First-principles data

| Compound | Space group | Case | Functional | Remark | Result |
|---|---|---|---|---|---|
| wurtzite AlN | P63mc | Ca on Al's site next to a vacancy of N, net spin 1 μB at charge -1 and 0 μB at charge -2 | r²SCAN | a lower electronic state was found; such values missed their lab check | PL band width W(0 K) for hole capture by the -2 state 0.53 eV |
| 4H-carborundum | P6₃mc, #186 | vacancy–F defect pair (v_Si–Fᵢ), hexagonal Si site, spin moment 0 μB in charge state +1 and 1 μB in charge state 0 | HISS | the same atoms are lower as another defect; the spin is unsure; such values missed their lab check | PL band width W(0 K) for electron capture by the +1 state 0.41 eV |
| polar orthorhombic hafnium(IV) oxide | Pca2₁, #29 | substitutional N on the O site (N_O), 3-fold Hf-coordinated O site, mean distance 2.10 Å, total magnetic moment 1 μB for q = +2 and 0 μB for q = +1, metastable configuration for q = +2 | HSE | such values missed their lab check | PL band width W(0 K) for electron capture by the +2 state 0.56 eV |
| baddeleyite (zirconium(IV) oxide) | - | C in an interstitial position (Cᵢ), total spin moment of 0 μB in the +4 charge state and 1 μB in the +3 charge state, with a metastable structure in the +4 charge state | HSE | one charge is never the lowest (negative U); such values missed their lab check | PL band width W(0 K) for electron capture by the +4 state 0.47 eV |
| alpha-aluminum(III) oxide | - | substitutional Au on the Al site (Au_Al), net spin moment: 1 μB for charge -1, 0 μB for charge -2 | r²SCAN | such values missed their lab check | PL band width W(0 K) for electron capture by the -1 state 0.60 eV |
| wurtzite gallium mononitride | P6₃mc, #186 | P–H defect pair (P_N–Hᵢ), total spin moment of 1 μB in the 0 charge state and 0 μB in the -1 charge state, with a metastable structure in the 0 charge state | r²SCAN | one charge is never the lowest (negative U); such values missed their lab check | PL band width W(0 K) for hole capture by the -1 state 0.34 eV |
| sinoite (disilicon dinitride oxide) | - | substitutional Bi on the Si site (Bi_Si), net spin moment: 0 μB for charge +1, 1 μB for charge 0 | r²SCAN | such values missed their lab check | PL band width W(0 K) for electron capture by the +1 state 0.52 eV |
| diamond cubic elemental silicon | - | Te–Te defect pair (Te_Si–Te_Si), net spin moment: 1 μB for charge +1, 0 μB for charge 0 | HSE | depends on the cell's size; such values missed their lab check | PL band width W(0 K) for electron capture by the +1 state 0.03 eV; PL band width W(0 K) for hole capture by the 0 state 0.03 eV |
| β-gallium sesquioxide | - | Zr–vacancy defect pair (Zr_Ga–v_Ga), at Ga sites with 4 O neighbors (average 1.84 Å) and 4 O neighbors (average 1.84 Å), spin moment 2 μB in the 0 charge state and 1 μB in the -1 charge state | DD-r2SCAN | it has rearranged away from the named sites; one charge is never the lowest (negative U); such values missed their lab check | PL band width W(0 K) for electron capture by the 0 state 0.58 eV |